Computed values

[GGA-PBE] ScAl2 in Fd-3m, on the lattice of YAl2: DOS near E_F (about ±0.2 eV) = 0.646 states/eV per atom, Voigt–Reuss–Hill shear modulus = 47.06 GPa, VRH-averaged elastic modulus E = 109.3 GPa, c11 = 125.6 GPa, c12 = 18.02 GPa, c44 = 43.03 GPa
[PET-OMat-S (machine-learned potential)] CdS3Zn2 in I-4m2, tetragonal, +1% biaxial strain in the (001) plane: strain energy per atom = 0.979 meV atom⁻¹, avg. in-plane stress (+ = tension) = 0.705 GPa
[PET-OMat-S+D3(BJ) (machine-learned potential)] ordered Sb2Se0.5Te2.5 in Cm, monoclinic: lowest Γ-point phonon frequency excluding acoustic modes (imaginary reported as negative) = 21.08 cm⁻¹
[rigid-ion Morse (force field)] Mg4MnO5 in R-3m, rhombohedral, +0.8% uniaxial strain along [0001]: volume = 10 Å^3/atom
[GGA-PBEsol] Bi2O6PbTi in R3, rhombohedral, +2% biaxial strain in the (0001) plane: conduction-band effective mass = 0.82 m_0
[WC] Si2TiW in Pmm2, orthorhombic: DOS near E_F (about ±0.2 eV) = 0.421 states/eV per atom, average v_F = 5.769 10⁵ m/s
[r2SCAN+D3(BJ)] ordered Sc0.5In0.5N in Pmn2_1, orthorhombic, +1.6% uniaxial strain along [001]: conduction-band effective mass = 0.35 m_0
[GGA-PBE] h-MgO in P63/mmc, -2.4% biaxial strain in the (11-20) plane, other dimensions held: lowest Γ-point phonon frequency excluding acoustic modes (imaginary reported as negative) = 292.0 cm⁻¹, average electronic part of the relative permittivity = 2.934, n_avg (long-wavelength limit, mean over directions) = 1.713; vs measured: unstrained MgO (NaCl type, Fm-3m): electronic permittivity 2.95 (infrared reflectivity oscillator fit); unstrained MgO (fcc, Fm-3m): refractive index 1.736 (at 589 nm)